CaPtN (space group P42/mmc), neutral Ca vacancy, 24-atom cell by rSCAN (remark: doubtful) → density of states within about 0.4 eV of the Fermi level 0.308 states/eV per atom
ZnPt9Hf2 (space group P4/mmm), platinum-site gold (Au_Pt) (site 2 of 4), sublattice concentration 1/18 by PET-OMat-S (machine-learned potential) → substitution energy 0.81 eV
Al2La3Mg (space group P4/mmm), (110)-oriented surface, 10.6 Å thick layer by WC → work function 2.10 eV
V2TiSi6 (space group C222), (001)-oriented surface, 19.1 Å thick layer by HSE06 → work function 4.20 eV
TiZrCoSi2 (space group F222) by SevenNet-l3i5 (machine-learned potential) → volume 15.3 Å³ per atom
W3B2 (space group P4/mbm), boron-site gallium (Ga_B), sublattice concentration 1/12 by r2SCAN → lattice constant a 6.094 Å, lattice constant c 3.176 Å, mean distance from the doped site to its nearest neighbour 2.169 Å, change in volume per atom 2.755 %
TiHfSi2O8 (space group P3), neutral silicon vacancy (V_Si) (site 2 of 2), 36-atom host supercell by r2SCAN → mean outward shift of the defect site's first shell of neighbours -0.440 Å, largest shift of a host atom 1.922 Å
SrVO3 (space group R-3m) by HSE06 → calculated band gap 0.00 eV